Computed values

1. p(2×2) asymmetric-dimer phase of clean Si0.5Ge0.5(100), surface Ge atom (bonded to H and 3 Si; 0.4 Å below the adsorbate-free surface's top heavy atom) beside reacted H2S (split into SH (on Si) and H (on Ge)), coverage 0.82 × 10¹⁴ cm⁻²: r²SCAN+rVV10 (remark: one random arrangement of the alloy; other products may be lower) internuclear distance of the germanium-hydrogen bond 1.54 Å, minimum Ge–Si bond length 2.41 Å, longest Ge-Si bond distance 2.46 Å
2. bare Mo(110) surface, Ge atom (in GeH; bonded to H, and to 4 Mo of the surface) of reacted GeH4 (split into GeH (on Mo) and 3 × H (on Mo)), coverage 0.89 × 10¹⁴ cm⁻²: r²SCAN+rVV10 (remark: other products may be lower) internuclear distance of the germanium-hydrogen bond 1.53 Å, shortest Ge–Mo bond length to the surface 2.50 Å, longest Ge–Mo(surf) bond length 2.94 Å, Δz above the uppermost heavy atom of the adsorbate-free surface 1.9 Å